Computed values

* RhAlF₆ (Imma): HSE06 calculated direct band gap 3.74 eV
* Nb₂Sn₂O₇ (Pc), (011) surface: r²SCAN (remark: perhaps lowered by a distortion) surface energy 0.5 J m⁻²